amorphous InGaZnO4, Zn atom (bonded to 4 O; 3.30 Å from the defect) at an O vacancy (charge 0; the missing O was bonded to 1 In, 1 Ga and 2 Zn; nearest metals Ga at 1.5 Å, Zn at 1.7 Å, In at 2.3 Å, Zn at 2.6 Å and Zn at 3.3 Å) / DFT (r2SCAN) (remark: such values missed their lab check; a learned potential made the glass) / quadrupole coupling C_Q of ⁶⁷Zn 17.6 MHz / field-gradient asymmetry η 0.48
amorphous indium gallium zinc oxide with an atomic ratio of In:Ga:Zn = 2:1:3, Zn atom (bonded to 5 O; 3.53 Å from the defect) at an O vacancy (charge 0; the missing O was bonded to 1 In, 1 Ga and 2 Zn; nearest metals Zn at 1.7 Å, In at 1.7 Å, Ga at 2.0 Å, Zn at 2.4 Å and Zn at 3.5 Å) / HSE06 on r2SCAN geometries (remark: such values missed their lab check; a learned potential made the glass; it may ionize in a larger cell; includes a lasting rearrangement of the glass; the sign means little, as η is near 1) / quadrupole coupling C_Q of ⁶⁷Zn -11.2 MHz
amorphous indium gallium zinc oxide with an atomic ratio of In:Ga:Zn = 2:1:2, Zn atom (bonded to 5 O at 1.96 to 2.22 Å), defect-free, melt-quenched sample 2 / DFT (r2SCAN) (remark: such values missed their lab check; a learned potential made the glass) / quadrupole coupling C_Q of ⁶⁷Zn 14.5 MHz / field-gradient asymmetry η 0.48
amorphous In-Ga-Zn oxide (In:Ga:Zn = 1:1:2), Zn atom (bonded to 3 O; 3.41 Å from the defect) at interstitial H (charge -1; as H on metal; nearest metals Ga at 1.7 Å, In at 1.9 Å, Zn at 2.7 Å, In at 3.1 Å and Zn at 3.2 Å) / HSE06 on r2SCAN geometries (remark: such values missed their lab check; a learned potential made the glass; usually not the lowest form at this charge) / quadrupole coupling C_Q of ⁶⁷Zn 42.4 MHz
amorphous indium gallium zinc oxide with an atomic ratio of In:Ga:Zn = 1:3:6, Zn atom (bonded to 4 O; 2.96 Å from the defect) at an O vacancy (charge +2; the missing O was bonded to 1 Ga and 3 Zn; nearest metals Zn at 1.9 Å, Zn at 2.4 Å, Ga at 2.8 Å, Zn at 3.0 Å and Zn at 3.1 Å) / LAK on r2SCAN geometries (remark: such values missed their lab check; a learned potential made the glass) / quadrupole coupling C_Q of ⁶⁷Zn 33.8 MHz
amorphous indium gallium zinc oxide with an atomic ratio of In:Ga:Zn = 1:3:2, Zn atom (bonded to 5 O at 1.97 to 2.21 Å), defect-free, melt-quenched sample 7 / HSE06 on r2SCAN geometries (remark: such values missed their lab check; a learned potential made the glass) / quadrupole coupling C_Q of ⁶⁷Zn 24.7 MHz
a-In-Zn-O (cation ratio In:Zn = 1:2), Zn atom (bonded to 4 O; 3.91 Å from the defect) at interstitial H (charge +1; as a hydroxyl; nearest metals Zn at 2.4 Å, Zn at 2.6 Å, Zn at 2.6 Å, Zn at 2.6 Å and Zn at 2.7 Å) / HSE06 on r2SCAN geometries (remark: such values missed their lab check; a learned potential made the glass; the structure isn't a minimum in HSE06) / quadrupole coupling C_Q of ⁶⁷Zn -22.2 MHz
a-In-Zn-O (cation ratio In:Zn = 1:5), Zn atom (bonded to 4 O at 1.92 to 2.06 Å) (the lower in coupling of 2 such), defect-free, melt-quenched sample 1 / DFT (r2SCAN) (remark: such values missed their lab check; a learned potential made the glass) / quadrupole coupling C_Q of ⁶⁷Zn -20.0 MHz / field-gradient asymmetry η 0.62
amorphous indium gallium zinc oxide with an atomic ratio of In:Ga:Zn = 5:1:6, Zn atom (bonded to 4 O; to 5 O without the defect; 2.12 Å from the defect) at interstitial H (charge -1; as a hydroxyl; nearest metals Zn at 2.1 Å, In at 2.4 Å, Zn at 2.5 Å, Zn at 2.6 Å and Zn at 2.9 Å) / HSE06 on r2SCAN geometries (remark: such values missed their lab check; a learned potential made the glass; the structure isn't a minimum in HSE06; it may ionize in a larger cell; metals trap two of the electrons, and in HSE06 such forms are almost never as stable as charge +1; includes a lasting rearrangement of the glass) / quadrupole coupling C_Q of ⁶⁷Zn -28.0 MHz
amorphous Ga-Zn oxide (Ga:Zn = 1:2), Zn atom (bonded to 4 O; 3.42 Å from the defect) at an O vacancy holding one H (charge +1; as H on metal; the missing O was bonded to 1 Ga and 3 Zn; nearest metals Ga at 1.8 Å, Zn at 1.9 Å, Zn at 2.4 Å, Zn at 3.0 Å and Zn at 3.2 Å) / DFT (r2SCAN) (remark: such values missed their lab check; a learned potential made the glass) / quadrupole coupling C_Q of ⁶⁷Zn 40.9 MHz / field-gradient asymmetry η 0.12
amorphous indium gallium zinc oxide with an atomic ratio of In:Ga:Zn = 1:1:4, Zn atom (bonded to 5 O; 3.20 Å from the defect) at an O vacancy (charge 0; the missing O was bonded to 4 Zn; nearest metals Zn at 1.5 Å, Zn at 1.8 Å, Zn at 1.9 Å, Zn at 3.2 Å and Zn at 3.3 Å) / LAK on r2SCAN geometries (remark: such values missed their lab check; a learned potential made the glass) / quadrupole coupling C_Q of ⁶⁷Zn -3.8 MHz
a-In-Zn-O (cation ratio In:Zn = 1:1), Zn atom (bonded to 4 O; 3.44 Å from the defect) at an O vacancy (charge +2; the missing O was bonded to 3 In and 2 Zn; nearest metals In at 2.0 Å, In at 2.4 Å, Zn at 2.5 Å, Zn at 2.7 Å and In at 2.7 Å) / DFT (r2SCAN) (remark: such values missed their lab check; a learned potential made the glass; the sign means little, as η is near 1) / quadrupole coupling C_Q of ⁶⁷Zn -17.0 MHz / field-gradient asymmetry η 0.94
amorphous indium gallium zinc oxide with an atomic ratio of In:Ga:Zn = 4:2:3, Zn atom (bonded to 4 O; 3.25 Å from the defect) at an O vacancy (charge 0; the missing O was bonded to 3 In and 1 Zn; nearest metals In at 1.9 Å, In at 2.2 Å, Zn at 2.3 Å, In at 2.3 Å and Zn at 3.2 Å) / HSE06 on r2SCAN geometries (remark: such values missed their lab check; a learned potential made the glass; it may ionize in a larger cell) / quadrupole coupling C_Q of ⁶⁷Zn 14.5 MHz
a-In-Zn-O (cation ratio In:Zn = 1:3), Zn atom (bonded to 4 O; 3.02 Å from the defect) at interstitial H (charge +1; as a hydroxyl; nearest metals Zn at 2.4 Å, Zn at 2.4 Å, Zn at 2.5 Å, Zn at 2.9 Å and Zn at 2.9 Å) / DFT (r2SCAN) (remark: such values missed their lab check; a learned potential made the glass) / quadrupole coupling C_Q of ⁶⁷Zn 20.2 MHz / field-gradient asymmetry η 0.49
amorphous indium gallium zinc oxide with an atomic ratio of In:Ga:Zn = 1:2:1, Zn atom (bonded to 4 O; 3.18 Å from the defect) at an O vacancy (charge +2; the missing O was bonded to 1 In and 2 Ga; nearest metals In at 1.8 Å, Ga at 2.1 Å, Ga at 2.9 Å, Zn at 3.2 Å and Ga at 3.3 Å) / DFT (r2SCAN) (remark: such values missed their lab check; a learned potential made the glass) / quadrupole coupling C_Q of ⁶⁷Zn -15.4 MHz / field-gradient asymmetry η 0.69
amorphous indium gallium zinc oxide with an atomic ratio of In:Ga:Zn = 3:2:1, Zn atom (bonded to 4 O at 1.87 to 2.27 Å), defect-free, melt-quenched sample 2 / DFT (r2SCAN) (remark: such values missed their lab check; a learned potential made the glass; the sign means little, as η is near 1) / quadrupole coupling C_Q of ⁶⁷Zn 35.0 MHz / field-gradient asymmetry η 0.98